- AlAs, Ni migration by the interstitial mechanism, zinc-blende, charge 0: RPA+ on HSE06's orbitals activation energy for 3D migration 0.56 eV
- hafnia (HfO₂), oxygen vacancy migration, monoclinic, doubly positive: r2SCAN (remark: not checked against measurements) migration barrier for a second-nearest-neighbor hop of 2.57 Å 0.96 eV
- magnesium oxide (MgO), vacancy-assisted diffusion of substitutional fluorine on oxygen sites, rock-salt, triply positive: RPA+ on HSE06's orbitals (remark: The guest and the vacancy have formal charges of one sign, so they may repel, and be kept together only by the definition; this method missed its lab check) activation energy for 3D migration 1.56 eV
- silicon carbide (SiC), interstitial iron diffusion, 3C, net charge 0, unpaired electrons: 2: HSE06 (remark: this method missed its lab check) activation energy for 3D migration 2.65 eV
- gallium phosphide (GaP), interstitial argon diffusion, zinc-blende, net charge 0: RPA+ on r2SCAN's orbitals activation energy for 3D migration 0.90 eV
- indium(III) oxide (In₂O₃), vacancy-assisted diffusion of substitutional gallium on indium sites, bixbyite, triply negative: RPA+ on r2SCAN's orbitals (remark: this method missed its lab check) activation energy for 3D migration 1.91 eV
- zinc oxide (ZnO), vacancy-assisted diffusion of substitutional sodium on zinc sites, wurtzite, triply negative: HSE06 (remark: The guest and the vacancy have formal charges of one sign, so they may repel, and be kept together only by the definition; this method missed its lab check) barrier height for (0 0 1) in-plane migration 1.25 eV
- GaAs in F-43m, Al migration by the vacancy mechanism, zinc-blende, on Ga's site, paired with a vacancy of Ga, charge -3: r2SCAN migration barrier for 3D diffusion 2.03 eV, highest transition state energy for dopant hopping 1.92 eV
- boron nitride (BN) in F-43m, #216, interstitial chromium diffusion, zinc-blende, doubly positive, unpaired electrons: 2: r2SCAN migration barrier for 3D diffusion 2.30 eV
- ZrO2, Li migration by the interstitial mechanism, monoclinic, charge +1: RPA+ on r2SCAN's orbitals (remark: this method missed its lab check) barrier height for (1 0 0) in-plane migration 1.17 eV
- germania (GeO₂), interstitial nitrogen diffusion, α-quartz, singly negative: r2SCAN (remark: this method missed its lab check) activation energy for 3D migration 1.76 eV
- zirconium silicate (ZrSiO₄) in I4₁/amd, #141, interstitial iron diffusion, zircon-type, net charge 0, unpaired electrons: 2: r2SCAN migration energy along [0 0 1] 0.40 eV, migration barrier ΔE_m in all three dimensions (upper limit) 2.64 eV
- caesium tetrafluoroborate (CsBF₄) in Pnma, #62, cesium vacancy migration, ion charge: 1, path: the easiest: HSE06 on a learned potential's paths migration barrier 0.51 eV
- tungsten diselenide (WSe₂) in P6₃/mmc, #194, interstitial platinum diffusion, bulk 2H, net charge 0: r2SCAN migration energy for two-dimensional diffusion in the (0 0 1) plane 1.16 eV
- V3Ni in Pm-3n, V migration by the vacancy mechanism, path: the easiest: r2SCAN on a learned potential's paths migration barrier 0.37 eV
- aluminum oxide (Al₂O₃), vacancy-assisted diffusion of substitutional indium on aluminum sites, corundum, triply negative: HSE06 (remark: this method missed its lab check) activation energy for 3D migration 2.57 eV